{"formula": "In-Ga-Zn oxide (amorphous, 2:3:1 metal atomic ratio)", "case": "In atom (bonded to 5 O; 3.53 Å from the defect) at an O vacancy holding two H (charge +2; as one H on metal and a hydroxyl; the missing O was bonded to 2 In and 1 Ga; nearest metals Ga at 1.8 Å, In at 2.1 Å, In at 2.5 Å, Ga at 2.9 Å and Zn at 3.1 Å)", "xc": "DFT-r2SCAN", "remark": "such values missed their lab check, which had only other elements; a learned potential made the glass", "¹¹⁵In quadrupolar coupling constant C_Q [MHz]": 309, "quadrupole asymmetry parameter η": 0.66}
{"formula": "amorphous InGaO_x (In/Ga = 2/1)", "case": "In atom (bonded to 6 O; 3.74 Å from the defect) at an O vacancy holding two H (charge 0; as two H on metals; the missing O was bonded to 2 In and 1 Ga; nearest metals Ga at 1.9 Å, In at 2.0 Å, In at 2.1 Å, In at 3.4 Å and In at 3.8 Å)", "xc": "LAK on r2SCAN geometries", "remark": "such values missed their lab check, which had only other elements; a learned potential made the glass; the structure isn't a minimum in HSE06; includes a lasting rearrangement of the glass; the sign means little, as η is near 1", "¹¹⁵In quadrupolar coupling constant C_Q [MHz]": 285}
{"formula": "amorphous InZnO_x (In/Zn = 1/1)", "case": "In atom (bonded to 5 O; 3.43 Å from the defect) at interstitial H (charge +1; as a hydroxyl; nearest metals Zn at 2.5 Å, Zn at 2.5 Å, In at 2.7 Å, In at 3.0 Å and In at 3.0 Å)", "xc": "LAK on r2SCAN geometries", "remark": "such values missed their lab check, which had only other elements; a learned potential made the glass", "¹¹⁵In quadrupolar coupling constant C_Q [MHz]": -126}
{"formula": "In-Ga-Zn oxide (amorphous, 3:1:1 metal atomic ratio)", "case": "In atom (bonded to 4 O; to 5 O without the defect; 2.57 Å from the defect) at an O vacancy holding one H (charge +1; as H on metal; the missing O was bonded to 4 In; nearest metals In at 2.1 Å, In at 2.2 Å, In at 2.6 Å, In at 2.6 Å and In at 3.7 Å)", "xc": "LAK on r2SCAN geometries", "remark": "such values missed their lab check, which had only other elements; a learned potential made the glass", "¹¹⁵In quadrupolar coupling constant C_Q [MHz]": 273}
{"formula": "amorphous In-Zn oxide (In:Zn = 5:1)", "case": "In atom (bonded to 5 O; to 6 O without the defect; 2.34 Å from the defect) at an O vacancy holding two H (charge 0; as two H on metals; the missing O was bonded to 3 In; nearest metals In at 1.8 Å, In at 2.2 Å, In at 2.3 Å, In at 3.1 Å and In at 3.3 Å)", "xc": "HSE06 on r2SCAN geometries", "remark": "such values missed their lab check, which had only other elements; a learned potential made the glass; includes a lasting rearrangement of the glass", "¹¹⁵In quadrupolar coupling constant C_Q [MHz]": -104}
{"formula": "amorphous In-Ga oxide (In:Ga = 1:5)", "case": "In atom (bonded to 6 O; 3.79 Å from the defect) at interstitial H (charge -1; as H on metal; nearest metals Ga at 1.6 Å, Ga at 1.9 Å, Ga at 2.6 Å, Ga at 2.9 Å and Ga at 3.0 Å)", "xc": "HSE06 on r2SCAN geometries", "remark": "such values missed their lab check, which had only other elements; a learned potential made the glass; usually not the lowest form at this charge", "¹¹⁵In quadrupolar coupling constant C_Q [MHz]": 100}
{"formula": "amorphous In-Ga oxide (In:Ga = 1:2)", "case": "In atom (bonded to 5 O; 3.67 Å from the defect) at interstitial H (charge -1; as a hydroxyl; nearest metals Ga at 2.3 Å, Ga at 2.4 Å, Ga at 2.6 Å, Ga at 3.0 Å and In at 3.3 Å)", "xc": "HSE06 on r2SCAN geometries", "remark": "such values missed their lab check, which had only other elements; a learned potential made the glass; metals trap two of the electrons, and in HSE06 such forms are almost never as stable as charge +1", "¹¹⁵In quadrupolar coupling constant C_Q [MHz]": 212}
{"formula": "amorphous In-Ga-Zn oxide (In:Ga:Zn = 2:1:3)", "case": "In atom (bonded to 5 O at 2.14 to 2.16 Å), defect-free, quenched sample 5", "xc": "DFT-r2SCAN", "remark": "such values missed their lab check, which had only other elements; a learned potential made the glass", "¹¹⁵In quadrupolar coupling constant C_Q [MHz]": 234, "quadrupole asymmetry parameter η": 0.46}
{"formula": "amorphous InZnO_x (In/Zn = 1/2)", "case": "In atom (bonded to 5 O; 3.70 Å from the defect) at an O vacancy (charge 0; the missing O was bonded to 3 Zn; nearest metals Zn at 1.5 Å, Zn at 1.7 Å, Zn at 1.7 Å, Zn at 2.9 Å and Zn at 3.2 Å)", "xc": "DFT-r2SCAN", "remark": "such values missed their lab check, which had only other elements; a learned potential made the glass; the sign means little, as η is near 1", "¹¹⁵In quadrupolar coupling constant C_Q [MHz]": -283, "quadrupole asymmetry parameter η": 0.91}
{"formula": "non-crystalline In₂O₃", "case": "In atom (with a share of the trapped electrons; neighbours O at 2.22, 2.23, 2.23 and 2.33 Å; nearest metal In at 3.33 Å; 3.0 Å from the defect) at interstitial H (charge -1; as a hydroxyl; nearest metals In at 2.5 Å, In at 2.6 Å, In at 2.8 Å, In at 2.9 Å and In at 3.0 Å)", "xc": "LAK on r2SCAN geometries", "remark": "such values missed their lab check, which had only other elements; a learned potential made the glass; it may ionize in a larger cell; metals trap two of the electrons, and in HSE06 such forms are almost never as stable as charge +1; includes a lasting rearrangement of the glass", "¹¹⁵In quadrupolar coupling constant C_Q [MHz]": 151, "quadrupole asymmetry parameter η": 0.38}
{"formula": "amorphous InGaO_x (In/Ga = 3/1)", "case": "In atom (bonded to 6 O at 2.11 to 2.27 Å), sample 5, generated by quenching, no defect introduced", "xc": "DFT-r2SCAN", "remark": "such values missed their lab check, which had only other elements; a learned potential made the glass", "¹¹⁵In quadrupolar coupling constant C_Q [MHz]": 153, "quadrupole asymmetry parameter η": 0.51}
{"formula": "In-Ga-Zn oxide (amorphous, 1:1:4 metal atomic ratio)", "case": "In atom (bonded to 5 O; 3.97 Å from the defect) at an O vacancy holding one H (charge -1; as H on metal; the missing O was bonded to 1 In, 1 Ga and 2 Zn; nearest metals Ga at 1.9 Å, Zn at 2.1 Å, In at 2.4 Å, Zn at 2.6 Å and In at 3.3 Å)", "xc": "HSE06 on r2SCAN geometries", "remark": "such values missed their lab check, which had only other elements; a learned potential made the glass; it may ionize in a larger cell; metals trap two of the electrons, and in HSE06 such forms are almost never as stable as charge +1", "¹¹⁵In quadrupolar coupling constant C_Q [MHz]": 73}
{"formula": "In-Ga-Zn oxide (amorphous, 10:1:1 metal atomic ratio)", "case": "In atom (bonded to 6 O at 2.07 to 2.48 Å), sample 7, generated by quenching, no defect introduced", "xc": "DFT-r2SCAN", "remark": "such values missed their lab check, which had only other elements; a learned potential made the glass", "¹¹⁵In quadrupolar coupling constant C_Q [MHz]": -315, "quadrupole asymmetry parameter η": 0.80}
{"formula": "amorphous In-Ga-Zn oxide (In:Ga:Zn = 2:1:2)", "case": "In atom (bonded to 6 O at 2.10 to 2.27 Å), defect-free, quenched sample 5", "xc": "HSE06 on r2SCAN geometries", "remark": "such values missed their lab check, which had only other elements; a learned potential made the glass", "¹¹⁵In quadrupolar coupling constant C_Q [MHz]": 186}
{"formula": "In-Ga-Zn oxide (amorphous, 2:1:1 metal atomic ratio)", "case": "In atom (bonded to 4 O; to 5 O without the defect; 2.68 Å from the defect) at an O vacancy (charge +2; the missing O was bonded to 2 In, 1 Ga and 1 Zn; nearest metals In at 2.1 Å, Ga at 2.4 Å, In at 2.7 Å, Zn at 2.7 Å and In at 3.5 Å)", "xc": "HSE06 on r2SCAN geometries", "remark": "such values missed their lab check, which had only other elements; a learned potential made the glass", "¹¹⁵In quadrupolar coupling constant C_Q [MHz]": 299}
{"formula": "amorphous In-Ga oxide (In:Ga = 1:1)", "case": "In atom (bonded to 5 O; 3.75 Å from the defect) at an O vacancy holding two H (charge +2; as one H on metal and a hydroxyl; the missing O was bonded to 2 In and 1 Ga; nearest metals Ga at 1.8 Å, In at 2.3 Å, In at 2.9 Å, In at 3.7 Å and Ga at 3.7 Å)", "xc": "DFT-r2SCAN", "remark": "such values missed their lab check, which had only other elements; a learned potential made the glass", "¹¹⁵In quadrupolar coupling constant C_Q [MHz]": 140, "quadrupole asymmetry parameter η": 0.80}
{"formula": "amorphous In-Zn oxide (In:Zn = 2:1)", "case": "In atom (with a share of the trapped electrons; neighbours O at 2.11, 2.16, 2.23 and 2.54 Å; nearest metal In at 2.87 Å; 1.7 Å from the defect) at an O vacancy (charge 0; the missing O was bonded to 3 In; nearest metals In at 1.7 Å, In at 2.1 Å, In at 3.4 Å, In at 3.6 Å and In at 3.8 Å)", "xc": "LAK on r2SCAN geometries", "remark": "such values missed their lab check, which had only other elements; a learned potential made the glass; it may ionize in a larger cell", "¹¹⁵In quadrupolar coupling constant C_Q [MHz]": -249, "quadrupole asymmetry parameter η": 0.36}
{"formula": "melt-quenched amorphous InGaZnO₄ (quench rate 270 K/ps)", "case": "In atom (bonded to 6 O; 3.76 Å from the defect) (the higher in coupling of 2 such) at an O vacancy with one H 4.6 Å away (charge +1; as H on metal; the missing O was bonded to 1 In and 3 Zn; the metals nearest to the vacant site are Zn at 1.9 Å, Zn at 2.3 Å, In at 2.6 Å, Zn at 2.9 Å and Ga at 3.2 Å)", "xc": "HSE06 on r2SCAN geometries", "remark": "such values missed their lab check, which had only other elements; a learned potential made the glass; includes a lasting rearrangement of the glass", "¹¹⁵In quadrupolar coupling constant C_Q [MHz]": -104}
{"formula": "amorphous In-Ga-Zn oxide (In:Ga:Zn = 5:1:6)", "case": "In atom (bonded to 5 O; 2.88 Å from the defect) at interstitial H (charge -1; as a hydroxyl; nearest metals Zn at 2.3 Å, Zn at 2.6 Å, In at 2.7 Å, In at 2.9 Å and In at 2.9 Å)", "xc": "DFT-r2SCAN", "remark": "such values missed their lab check, which had only other elements; a learned potential made the glass; it may ionize in a larger cell; metals trap two of the electrons, and in HSE06 such forms are almost never as stable as charge +1; includes a lasting rearrangement of the glass", "¹¹⁵In quadrupolar coupling constant C_Q [MHz]": -119, "quadrupole asymmetry parameter η": 0.57}
{"formula": "In-Ga-Zn oxide (amorphous, 1:4:1 metal atomic ratio)", "case": "In atom (bonded to 5 O; 3.75 Å from the defect) at interstitial H (charge -1; as H on metal; nearest metals Ga at 1.8 Å, In at 1.9 Å, Ga at 2.2 Å, Ga at 3.2 Å and Ga at 3.3 Å)", "xc": "HSE06 on r2SCAN geometries", "remark": "such values missed their lab check, which had only other elements; a learned potential made the glass; usually not the lowest form at this charge; includes a lasting rearrangement of the glass", "¹¹⁵In quadrupolar coupling constant C_Q [MHz]": 296}
{"formula": "In-Ga-Zn oxide (amorphous, 4:1:1 metal atomic ratio)", "case": "In atom (bonded to 6 O; 2.47 Å from the defect) at an O vacancy (charge +2; the missing O was bonded to 4 In; nearest metals In at 2.0 Å, In at 2.3 Å, In at 2.5 Å, In at 2.6 Å and In at 3.1 Å)", "xc": "HSE06 on r2SCAN geometries", "remark": "such values missed their lab check, which had only other elements; a learned potential made the glass; includes a lasting rearrangement of the glass", "¹¹⁵In quadrupolar coupling constant C_Q [MHz]": 313}
{"formula": "amorphous In-Zn oxide (In:Zn = 1:3)", "case": "In atom (bonded to 6 O; to 5 O without the defect; 3.42 Å from the defect) at an O vacancy holding two H (charge +2; as one H on metal and a hydroxyl; the missing O was bonded to 4 Zn; nearest metals Zn at 1.9 Å, Zn at 1.9 Å, Zn at 2.1 Å, Zn at 3.2 Å and Zn at 3.4 Å)", "xc": "HSE06 on r2SCAN geometries", "remark": "such values missed their lab check, which had only other elements; a learned potential made the glass", "¹¹⁵In quadrupolar coupling constant C_Q [MHz]": -233}
{"formula": "In-Ga-Zn oxide (amorphous, 1:2:1 metal atomic ratio)", "case": "In atom (bonded to 6 O; 3.66 Å from the defect) at interstitial H (charge -1; as a hydroxyl; nearest metals Zn at 2.2 Å, Ga at 2.2 Å, In at 2.7 Å, Zn at 2.8 Å and Ga at 3.1 Å)", "xc": "DFT-r2SCAN", "remark": "such values missed their lab check, which had only other elements; a learned potential made the glass; metals trap two of the electrons, and in HSE06 such forms are almost never as stable as charge +1", "¹¹⁵In quadrupolar coupling constant C_Q [MHz]": -109, "quadrupole asymmetry parameter η": 0.41}
{"formula": "In-Ga-Zn oxide (amorphous, 3:1:2 metal atomic ratio)", "case": "In atom (bonded to 4 O; 3.80 Å from the defect) at an O vacancy with one H 2.1 Å away (charge -1; as H on metal; the missing O was bonded to 3 In; the metals nearest to the vacant site are In at 1.8 Å, In at 2.1 Å, In at 2.5 Å, In at 3.7 Å and In at 3.7 Å)", "xc": "LAK on r2SCAN geometries", "remark": "such values missed their lab check, which had only other elements; a learned potential made the glass; the structure isn't a minimum in HSE06; it may ionize in a larger cell; metals trap two of the electrons, and in HSE06 such forms are almost never as stable as charge +1", "¹¹⁵In quadrupolar coupling constant C_Q [MHz]": 224}
{"formula": "amorphous In-Zn oxide (In:Zn = 1:5)", "case": "In atom (bonded to 6 O; to 5 O without the defect; 3.50 Å from the defect) at interstitial H (charge -1; as a hydroxyl; nearest metals Zn at 2.4 Å, Zn at 2.6 Å, Zn at 2.7 Å, Zn at 2.9 Å and Zn at 3.0 Å)", "xc": "DFT-r2SCAN", "remark": "such values missed their lab check, which had only other elements; a learned potential made the glass; it may ionize in a larger cell; metals trap two of the electrons, and in HSE06 such forms are almost never as stable as charge +1; the sign means little, as η is near 1", "¹¹⁵In quadrupolar coupling constant C_Q [MHz]": 200, "quadrupole asymmetry parameter η": 0.91}